Simulation summary

According to DFT-r2SCAN, Zr2MoN3 (Immm) (pressurized to 12 GPa) has a unit-cell parameter a of 3.128 Å, a b-axis length of 4.456 Å, a c-axis length of 9.462 Å, a volumetric mass density of 8.070 g/cm3, an average nearest-neighbor distance of 2.203 Å and an average of the 6 shortest interatomic distances from the Zr site of 2.216 Å.